{"compound": "monoclinic SnBaS2", "space_group": "P21/c, monoclinic", "method": "phonons at Γ and the response to a field (r2SCAN+rVV10)", "AMSET input static dielectric constant ε_0": 15.2, "effective polar phonon energy [meV]": 21}
{"compound": "orthorhombic In2Te2S", "space_group": "Imm2, orthorhombic", "system": "temperature: 600, bands: hse06, doping: 19", "method": "r2SCAN's bands fitted to HSE06's (with spin-orbit coupling)", "bandgap of the input band structure (HSE06 with spin-orbit coupling, negative if the bands overlap) [eV]": 1.63}
{"compound": "orthorhombic TiTlRbO3", "space_group": "Cmcm, orthorhombic", "method": "r2SCAN+rVV10", "net spin moment [μB per atom]": 0.00}
{"compound": "rhombohedral GaZnLuO4", "space_group": "R3m, rhombohedral", "method": "r2SCAN", "formation energy from the elements [eV per atom]": -2.58}
{"compound": "hexagonal Ni3Ta2Si", "space_group": "P63/mmc, hexagonal", "method": "r2SCAN", "ρ [g cm⁻³]": 12.21, "decomposition energy ΔE_d (compound minus competing phases) [meV per atom]": 19, "atomization energy per atom [eV per atom]": 6.26, "density of states at the Fermi level [per eV per atom]": 0.58}
{"compound": "Ca2InN", "space_group": "Cmcm", "method": "r2SCAN+rVV10", "incompressibility [GPa]": 50}
{"compound": "hexagonal ZrNi2Ge", "space_group": "P63/mmc, hexagonal", "method": "r2SCAN", "incompressibility [GPa]": 176}
{"compound": "tetragonal Nb2Ti2BaO6", "space_group": "I4/mmm, tetragonal", "method": "HSE06", "cell volume per atom [Å^3/atom]": 12.5}
{"compound": "orthorhombic NiNdGe2", "space_group": "Cmcm, orthorhombic", "system": "(110) slab, ISPIN = 1", "method": "r2SCAN", "electron work function [eV]": 3.16}
{"compound": "triclinic Fe13O15", "space_group": "P-1, triclinic", "method": "r2SCAN+U", "largest atomic magnetic moment [Bohr magnetons]": 3.95, "net magnetization [T]": 0.00, "lowest energy among non-FM spin configurations, referenced to FM [meV per magnetic atom]": -65}
{"compound": "monoclinic Ti3Sr2O8", "space_group": "C2/m, monoclinic", "method": "HSE06", "net spin moment [μB per atom]": 0.00}
{"compound": "Cu2CdGeTe3S", "space_group": "Cm", "system": "(001) surface", "method": "r2SCAN+rVV10", "surface formation energy [J m-2]": 0.46}